DFT results

Calculations on a Si dangling bond (backed by three C) with B in place of the Si near the interface of nitrided SiO2 on the polar faces of 4H-SiC (0.7 Å deep on the 4H-SiC side of interface 1, nitrided SiO₂/Si-face 4H-SiC(0001)) with DFT-HSE06 (remark: one site in one model; one charge is only metastable; this method missed its lab check) yield a 0/-1 CTL referenced to the 4H-SiC VBM of 3.25 eV and a -1/-2 CTL referenced to the 4H-SiC VBM of 3.83 eV.